[B2GP-PLYP-D3(BJ)//ωB97X-D3(BJ)] the gas-phase dissociative electron attachment e⁻ + PtOF → PtO⁻ + F (remark: not checked against measurements; a ground state's spin is unsure): thermochemical onset at 0 K = 1.64 eV